DFT-PBEsol gives LiGeBiTe3 (space group P3m1) an incompressibility of 38 GPa.

optPBE-vdW predicts that tetragonal SnGe2 (space group I-4m2) has a density of states within about 0.4 eV of the Fermi energy of 0.079 states/eV per atom.

rVV10 gives tetragonal TiVN (space group P4/nmm) a density of states within about 0.2 eV of the Fermi energy of 0.485 states/eV per atom.

PET-OMat-S (machine-learned potential) predicts that monoclinic Pb2Sn2S2TeSe (space group C2/m) has a ΔHf of -0.4 eV/atom.

r2SCAN+SOC gives the (110) surface of TaN (space group I41md) (13.3 Å film) (remark: doubtful: it includes the strain energy of another functional's geometry) an E_surf of 3.2 J m⁻².

TPSS gives a sheet of TeSe2 (space group R-3m) (1 layer) an ionization potential of 5.6 eV.

r2SCAN+rVV10 gives Ni substituting for Mn (Ni_Mn) in monoclinic H2MnPCO6 (space group C2/m) (on 1 of 4 sublattice sites) a net spin magnetization integrated over the cell of 17 Bohr magnetons and a max. atomic spin moment ms of 4.497 Bohr magnetons.

DFT-PBEsol gives the (1 1 0) surface of tetragonal WIr (space group P4/mmm) (film thickness 7.8 Å) a density of states within about 0.2 eV of the Fermi energy of 0.962 states/eV per atom.

DFT-HSE06 predicts that a neutral C vacancy (V_C) (next to 4 Sn) in orthorhombic Sn2Si2CGe3 (space group Cmm2) (32-atom simulation cell) has a calculated energy separation between the highest filled and lowest empty states of 0.000 eV.

DFT-r2SCAN predicts that tetragonal Ga2GeSe (space group I-42d) (remark: doubtful) has an orientationally averaged effective hole mass (harmonic average) of 0.131 m₀.

DFT-PBEsol predicts that Bi substituting for V in CaV2O6 (space group C2/m) (1 in 6) has a calculated largest energy gap near the Fermi level of 2.112 eV and a calculated energy separation between the highest filled and lowest empty states of 2.112 eV.

optPBE-vdW predicts that the (1 0 0) surface of monoclinic Co2Cu5 (space group C2/m) (film thickness 8.2 Å) (remark: doubtful: it includes the strain energy of another functional's geometry) has an E_surf of 1.8 J m⁻².

DFT (LDA) gives triclinic Sn3Ge3Si (space group P1) a density of states within about 0.4 eV of the Fermi energy of 0.099 states/eV per atom.

DFT-r2SCAN predicts that V15W (space group Cmmm) has a lattice parameter along the a axis of 5.980 Å, a lattice parameter b of 8.499 Å and a lattice parameter c of 8.452 Å.

MACE-MPA-0 (machine-learned potential) gives Cl substituting for S (site 1 of 2) in Cu2CdSiS3Se (space group Cm) (1 in 12) a substitution energy of 0.2 eV.

LC-ωPBE predicts that neutral interstitial Cu (Cu_i) in monoclinic SrCuNiF6 (space group C2) (27-atom simulation cell) has a calculated energy separation between the highest filled and lowest empty states of 5.480 eV, a net spin magnetization integrated over the cell of 8 Bohr magnetons and a max. atomic spin moment ms of 1.779 Bohr magnetons.

DFT-r2SCAN gives the (1 0 0) surface of orthorhombic HgZn4S3Se2 (space group Imm2) (film thickness 7.9 Å) an ionization potential of 5.9 eV.

PET-MAD-S 1.6 (machine-learned potential) predicts that monoclinic In4Al4N2As3P3 (space group Cm) has a Voigt–Reuss–Hill shear modulus of 37.35 GPa, an E_VRH of 96.46 GPa, a largest normal-mode wavenumber at the simulation cell's Brillouin-zone center of 571.6 1/cm, an excess enthalpy over a mechanical mixture of Amm2 In2Al2NAs3 and Amm2 In2Al2NP3 of 6.788 meV atom⁻¹, a ν_VRH of 0.291 and an empirically predicted hardness HV of 5.639 GPa.

r2SCAN+rVV10 predicts that the (1 0 0) surface of tetragonal TiCo2Al2 (space group I4mm) (film thickness 11.2 Å) (remark: doubtful: it includes the strain energy of another functional's geometry) has an E_surf of 2.5 J m⁻².

DFT-r2SCAN predicts that a neutral Ga vacancy (V_Ga) (site 4 of 4) in trigonal Ga2BP3 (space group P3m1) (48-atom cell, μi = μi(pure element)) (remark: doubtful) has a formation enthalpy of 3.6 eV.

GFN1-xTB (tight binding) predicts that Cu2ZnBr4 (space group P-42m) has a calculated electronic band gap of 2.7 eV.

AM05 gives Sb substituting for Si (Sb_Si) in hexagonal SrPt3Si2 (space group P6/mmm) (16.7% Sb-doped) a density of states within about 0.4 eV of the Fermi energy of 0.490 states/eV per atom.

DFT-PBEsol predicts that Y2BiSbO6 (space group R3) has a V/N of 16 Å³ per atom.

r2SCAN+D4 gives the (1 1 0) surface of tetragonal La5Cu4Zn (space group P4/mmm) (film thickness 10.2 Å) a WF of 2.8 eV.